Computed values

Calculations on bis(ethylcyclopentadienyl)ruthenium adsorbed on a full inhibitor layer of aniline (bound by aniline → C6H6N* + ½ H2; 2.7 per nm²), less one molecule per cell, on bare W(110) (1.48 nm² cell) with r²SCAN+rVV10 yield a shortest distance from the molecule's Ru to an inhibitor's H of 2.93 Å, a height of the precursor's Ru above the undisturbed layer's top heavy atom of 2.8 Å and a net Bader charge of the adsorbed molecule of -0.04 e.

Calculations on the reaction O-H* + Ir(acac)3 → O-Ir(acac)2* + Hacac (Ir(acac)3 = tris(acetylacetonato)iridium) at a full inhibitor layer of (dimethylamino)trimethylsilane (bound by SiMe3(NMe2) + H* → SiC3H9* + C2H7N; 2.8 per nm²), less one molecule per cell, on non-crystalline SiO2 with 4.1 surface OH groups per square nanometer (supercell area of 1.45 nm²) with r²SCAN+rVV10 (remark: not checked against measurements; from a constrained structure, not a true saddle; one patch of a glass that a learned potential made; the slab has a lower form; the top may be a constrained point on the way into the layer) yield a transition-state energy (relative to the separated reactants) of 0.61 eV.

With transition-state theory on r²SCAN+rVV10, we obtain for the reaction [C4H9S]* + Ru(acac)2(CO)2 → [C4H9S]Ru(acac)2(CO)* + CO (Ru(acac)2(CO)2 = bis(acetylacetonato)dicarbonylruthenium) at a full inhibitor layer of butanethiol (bound by BuSH → C4H9S* + ½ H2; 5.7 per nm²) on clean (0001) facet of Ru (1.57 nm² supercell, gas pressure 10 Pa) (remark: not checked against measurements; from a constrained structure, not a true saddle; the final products' energy is unknown; with estimated vibrations) a log10 of the net rate per site in s⁻¹, ignoring competing reactions (150 °C) of -88.4, a log10 of the net rate per site in s⁻¹, ignoring competing reactions (250 °C) of -72.2 and a log10 of the net rate per site in s⁻¹, ignoring competing reactions (350 °C) of -61.1.

With transition-state theory on optB88-vdW//r²SCAN+rVV10, we obtain for Mo(CO)6 adsorbed on a full inhibitor layer of HCOOH (bound by HCOOH → CHO2* + ½ H2; 7.2 per nm²), less one molecule per cell, on clean (110) facet of Mo (1.54 nm² supercell, gas pressure 10 Pa) (remark: not checked against measurements; with estimated vibrations) a log10 of the equilibrium fractional coverage by the intact molecule, ignoring reactions (250 °C) of -6.7.

With r²SCAN+rVV10, we obtain for the reaction Mo(CO)6 → Mo(CO)5* + CO* on CoSi2(111) terminating in a Si-Co-Si sandwich layer, without adsorbates (supercell area of 1.10 nm²) (remark: not checked against measurements; other bonds change too) a reaction energy (from the separated reactants to the adsorbed products, with the surface annealed) of -1.89 eV.

With transition-state theory on optB88-vdW//r²SCAN+rVV10, we obtain for the reaction O-H* + HfCpCl3 → O-Hf(C5H5)Cl2* + HCl (HfCpCl3 = trichloro(cyclopentadienyl)hafnium) on disordered RuO2 on Ru(0001) with an OH density of 3.8 nm⁻² (ruthenium native-oxide model) (1.57 nm² supercell, gas pressure 10 Pa) (remark: r2SCAN+rVV10 missed its lab check on sticking probabilities; a higher saddle may lie on the way; a structure isn't fully relaxed; includes a change of the surface's moments; its electronic state is in doubt; one patch of a glass that a learned potential made; other bonds change too; with estimated vibrations) a log10 of the rate constant of the reaction from the adsorbed state in s⁻¹ (250 °C) of 0.6.

With transition-state theory on rev-vdW-DF2//r²SCAN+rVV10, we obtain for the reaction [C2H3O2]* + RuCpEt(CO)2 → [C2H3O2]Ru(C5H5)Et(CO)* + CO (RuCpEt(CO)2 = dicarbonyl(cyclopentadienyl)(ethyl)ruthenium) at a full inhibitor layer of acetic acid (bound by AcOH → C2H3O2* + ½ H2; 5.6 per nm²), less one molecule per cell, on bare TiN(100) (1.78 nm² cell, gas at 10 Pa) (remark: not checked against measurements; from a constrained structure, not a true saddle; the final products' energy is unknown; with estimated vibrations) a log10 of the net rate per site in s⁻¹, ignoring competing reactions (150 °C) of -33.4, a log10 of the net rate per site in s⁻¹, ignoring competing reactions (250 °C) of -27.4 and a log10 of the net rate per site in s⁻¹, ignoring competing reactions (350 °C) of -23.3.

Calculations on the reaction MoCl5 → MoCl5* (between the inhibitors) at a full inhibitor layer of butanethiol (bound by BuSH → C4H9S* + ½ H2; 5.6 per nm²), less one molecule per cell, on clean (110) facet of Cu (1.08 nm² supercell, gas pressure 10 Pa) with transition-state theory on optB88-vdW//r²SCAN+rVV10 (remark: not checked against measurements; from a constrained structure, not a true saddle; the adsorbed precursor is ionized, so this holds only at about one per cell; the inhibitors move aside, over an unknown barrier; the top may be a constrained point on the way into the layer; with estimated vibrations) yield a log10 of the rate constant of the reaction from the adsorbed state in s⁻¹ (400 °C) of 8.5.